First-principles data

According to ωB97M-V//r2SCAN+rVV10, the reaction Y* + TaF5(g) → [1 Ta in Y's place, with 2 F adsorbed]* + YF3(g) at a top Y atom (originally bonded to 5 O) on bare bixbyite Y₂O₃(111) surface (1.94 nm² supercell) (remark: not checked against measurements) has a reaction energy ΔE of the surface conversion of -3.18 eV.